{"formula": "amorphous In-Zn-O with In:Zn = 5:1", "case": "In atom (bonded to 5 O and 1 H; to 5 O without the defect; 1.98 Å from the defect) at interstitial H (charge -1; as H on metal; nearest metals Zn at 1.7 Å, In at 2.0 Å, Zn at 2.5 Å, Zn at 3.2 Å and In at 3.3 Å)", "xc": "HSE06 on r2SCAN geometries", "remark": "such values missed their lab check, which had only other elements; a learned potential made the glass; usually not the lowest form at this charge", "¹¹⁵In NMR quadrupolar coupling parameter C_Q [MHz]": -139}
{"formula": "amorphous In-Zn-O with In:Zn = 2:1", "case": "In atom (bonded to 6 O; 3.57 Å from the defect) at an O vacancy (charge +2; the missing O was bonded to 2 In and 1 Zn; nearest metals Zn at 1.5 Å, In at 2.1 Å, Zn at 2.7 Å, In at 2.9 Å and Zn at 3.1 Å)", "xc": "HSE06 on r2SCAN geometries", "remark": "such values missed their lab check, which had only other elements; a learned potential made the glass", "¹¹⁵In NMR quadrupolar coupling parameter C_Q [MHz]": -157}
{"formula": "glassy In2O3", "case": "In atom (neighbours O at 2.11, 2.21, 2.22, 2.23, 2.45 and 2.51 Å; H at 1.92 Å; nearest metal In at 3.33 Å; 1.92 Å from the defect) at an O vacancy with one H 3.8 Å away (charge -1; as H on metal; the missing O was bonded to 3 In; the metals nearest to the vacant site are In at 1.8 Å, In at 1.9 Å, In at 2.2 Å, In at 3.5 Å and In at 3.5 Å)", "xc": "r2SCAN", "remark": "such values missed their lab check, which had only other elements; a learned potential made the glass; it may ionize in a larger cell; metals trap two of the electrons, and in HSE06 such forms are almost never as stable as charge +1", "¹¹⁵In NMR quadrupolar coupling parameter C_Q [MHz]": 211, "electric-field-gradient (EFG) asymmetry η": 0.47}
{"formula": "amorphous In-Ga-Zn-O (In:Ga:Zn = 2:1:3)", "case": "In atom (bonded to 5 O; 3.93 Å from the defect) at interstitial H (charge -1; as a hydroxyl; nearest metals Zn at 2.3 Å, Zn at 2.4 Å, Zn at 2.5 Å, Zn at 2.6 Å and In at 2.8 Å)", "xc": "LAK on r2SCAN geometries", "remark": "such values missed their lab check, which had only other elements; a learned potential made the glass; metals trap two of the electrons, and in HSE06 such forms are almost never as stable as charge +1; includes a lasting rearrangement of the glass", "¹¹⁵In NMR quadrupolar coupling parameter C_Q [MHz]": 387}
{"formula": "amorphous In-Ga-Zn oxide (In:Ga:Zn = 1:3:6)", "case": "In atom (bonded to 5 O at 2.10 to 2.29 Å), defect-free, quenched sample 7", "xc": "r2SCAN", "remark": "such values missed their lab check, which had only other elements; a learned potential made the glass", "¹¹⁵In NMR quadrupolar coupling parameter C_Q [MHz]": 154, "electric-field-gradient (EFG) asymmetry η": 0.44}
{"formula": "amorphous In-Ga-Zn oxide (In:Ga:Zn = 4:1:1)", "case": "In atom (bonded to 5 O; 3.95 Å from the defect) at an O vacancy holding two H (charge +2; as one H on metal and a hydroxyl; the missing O was bonded to 3 In; nearest metals In at 2.1 Å, In at 2.1 Å, In at 2.2 Å, In at 3.0 Å and In at 3.5 Å)", "xc": "r2SCAN", "remark": "such values missed their lab check, which had only other elements; a learned potential made the glass; the structure isn't a minimum in HSE06; the sign means little, as η is near 1", "¹¹⁵In NMR quadrupolar coupling parameter C_Q [MHz]": 174, "electric-field-gradient (EFG) asymmetry η": 0.96}
{"formula": "amorphous In-Ga-O with In:Ga = 2:1", "case": "In atom (bonded to 6 O at 2.06 to 2.37 Å) (the higher in coupling of 2 such), quenched structure 4, no defects", "xc": "HSE06 on r2SCAN geometries", "remark": "such values missed their lab check, which had only other elements; a learned potential made the glass", "¹¹⁵In NMR quadrupolar coupling parameter C_Q [MHz]": 322}
{"formula": "amorphous In-Ga-Zn-O (In:Ga:Zn = 3:2:1)", "case": "In atom (bonded to 6 O at 2.06 to 2.40 Å), quenched structure 3, no defects", "xc": "HSE06 on r2SCAN geometries", "remark": "such values missed their lab check, which had only other elements; a learned potential made the glass", "¹¹⁵In NMR quadrupolar coupling parameter C_Q [MHz]": -214}
{"formula": "amorphous In-Ga-Zn-O (In:Ga:Zn = 2:3:1)", "case": "In atom (bonded to 6 O at 2.09 to 2.30 Å), quenched structure 6, no defects", "xc": "HSE06 on r2SCAN geometries", "remark": "such values missed their lab check, which had only other elements; a learned potential made the glass", "¹¹⁵In NMR quadrupolar coupling parameter C_Q [MHz]": 125}
{"formula": "amorphous In-Ga-O with In:Ga = 3:1", "case": "In atom (bonded to 5 O; 3.99 Å from the defect) at an O vacancy (charge +2; the missing O was bonded to 3 In; nearest metals In at 2.5 Å, In at 2.6 Å, In at 2.9 Å, Ga at 3.1 Å and In at 3.2 Å)", "xc": "HSE06 on r2SCAN geometries", "remark": "such values missed their lab check, which had only other elements; a learned potential made the glass; includes a lasting rearrangement of the glass", "¹¹⁵In NMR quadrupolar coupling parameter C_Q [MHz]": -346}
{"formula": "amorphous In-Zn-O with In:Zn = 1:1", "case": "In atom (bonded to 6 O; 3.69 Å from the defect) at interstitial H (charge -1; as a hydroxyl; nearest metals In at 2.6 Å, In at 2.7 Å, In at 3.2 Å, In at 3.2 Å and In at 3.4 Å)", "xc": "r2SCAN", "remark": "such values missed their lab check, which had only other elements; a learned potential made the glass; it may ionize in a larger cell; metals trap two of the electrons, and in HSE06 such forms are almost never as stable as charge +1", "¹¹⁵In NMR quadrupolar coupling parameter C_Q [MHz]": -202, "electric-field-gradient (EFG) asymmetry η": 0.37}
{"formula": "amorphous In-Ga oxide (In:Ga = 1:2)", "case": "In atom (with a share of the trapped electrons; neighbours O at 2.13, 2.24, 2.27 and 2.44 Å; nearest metal In at 2.94 Å; 1.9 Å from the defect) at an O vacancy holding one H (charge -1; as H on metal; the missing O was bonded to 2 In and 1 Ga; nearest metals In at 1.9 Å, In at 1.9 Å, Ga at 1.9 Å, In at 3.3 Å and Ga at 3.5 Å)", "xc": "r2SCAN", "remark": "such values missed their lab check, which had only other elements; a learned potential made the glass; metals trap two of the electrons, and in HSE06 such forms are almost never as stable as charge +1", "¹¹⁵In NMR quadrupolar coupling parameter C_Q [MHz]": -358, "electric-field-gradient (EFG) asymmetry η": 0.29}
{"formula": "amorphous In-Ga-Zn oxide (In:Ga:Zn = 1:2:1)", "case": "In atom (bonded to 5 O; 3.99 Å from the defect) at an O vacancy (charge 0; the missing O was bonded to 1 In, 1 Ga and 1 Zn; nearest metals Ga at 1.7 Å, In at 1.8 Å, Zn at 1.9 Å, Ga at 3.7 Å and In at 4.0 Å)", "xc": "HSE06 on r2SCAN geometries", "remark": "such values missed their lab check, which had only other elements; a learned potential made the glass", "¹¹⁵In NMR quadrupolar coupling parameter C_Q [MHz]": -256}
{"formula": "amorphous In-Ga-Zn-O (In:Ga:Zn = 2:1:2)", "case": "In atom (bonded to 5 O; 3.91 Å from the defect) at interstitial H (charge -1; as H on metal; nearest metals Zn at 1.7 Å, Zn at 1.7 Å, In at 3.2 Å, In at 3.2 Å and Zn at 3.5 Å)", "xc": "HSE06 on r2SCAN geometries", "remark": "such values missed their lab check, which had only other elements; a learned potential made the glass; usually not the lowest form at this charge", "¹¹⁵In NMR quadrupolar coupling parameter C_Q [MHz]": 114}
{"formula": "amorphous In-Ga-Zn-O (In:Ga:Zn = 3:1:1)", "case": "In atom (with a share of the trapped electrons; neighbours O at 2.18, 2.19, 2.29 and 2.58 Å; nearest metal Zn at 2.72 Å; 2.22 Å from the defect) at an O vacancy holding one H (charge -1; as H on metal; the missing O was bonded to 2 In and 2 Zn; nearest metals Zn at 1.9 Å, In at 2.2 Å, In at 2.3 Å, Zn at 2.3 Å and Zn at 3.0 Å)", "xc": "r2SCAN", "remark": "such values missed their lab check, which had only other elements; a learned potential made the glass; it may ionize in a larger cell; metals trap two of the electrons, and in HSE06 such forms are almost never as stable as charge +1; the sign means little, as η is near 1", "¹¹⁵In NMR quadrupolar coupling parameter C_Q [MHz]": -320, "electric-field-gradient (EFG) asymmetry η": 0.93}
{"formula": "amorphous In-Ga-Zn-O (In:Ga:Zn = 5:1:6)", "case": "In atom (bonded to 5 O; 2.46 Å from the defect) at interstitial H (charge +1; as a hydroxyl; nearest metals Zn at 2.2 Å, In at 2.5 Å, Zn at 2.5 Å, In at 2.5 Å and In at 2.6 Å)", "xc": "LAK on r2SCAN geometries", "remark": "such values missed their lab check, which had only other elements; a learned potential made the glass", "¹¹⁵In NMR quadrupolar coupling parameter C_Q [MHz]": -160}
{"formula": "amorphous In-Ga-O with In:Ga = 1:1", "case": "In atom (bonded to 5 O at 2.04 to 2.36 Å), quenched structure 6, no defects", "xc": "HSE06 on r2SCAN geometries", "remark": "such values missed their lab check, which had only other elements; a learned potential made the glass; the sign means little, as η is near 1", "¹¹⁵In NMR quadrupolar coupling parameter C_Q [MHz]": 274}
{"formula": "amorphous In-Ga-Zn-O (In:Ga:Zn = 10:1:1)", "case": "In atom (bonded to 5 O; 2.58 Å from the defect) at an O vacancy (charge +2; the missing O was bonded to 2 In and 1 Zn; nearest metals In at 2.4 Å, Zn at 2.5 Å, In at 2.6 Å, In at 3.3 Å and In at 3.6 Å)", "xc": "LAK on r2SCAN geometries", "remark": "such values missed their lab check, which had only other elements; a learned potential made the glass; the structure isn't a minimum in HSE06; includes a lasting rearrangement of the glass", "¹¹⁵In NMR quadrupolar coupling parameter C_Q [MHz]": 224}
{"formula": "amorphous In-Ga-Zn oxide (In:Ga:Zn = 2:1:1)", "case": "In atom (bonded to 6 O; 3.50 Å from the defect) at an O vacancy with one H 2.6 Å away (charge -1; as H on metal; the missing O was bonded to 2 In and 2 Zn; the metals nearest to the vacant site are Zn at 1.6 Å, In at 1.9 Å, In at 2.1 Å, Zn at 2.5 Å and Zn at 3.5 Å)", "xc": "LAK on r2SCAN geometries", "remark": "such values missed their lab check, which had only other elements; a learned potential made the glass; metals trap two of the electrons, and in HSE06 such forms are almost never as stable as charge +1", "¹¹⁵In NMR quadrupolar coupling parameter C_Q [MHz]": 169}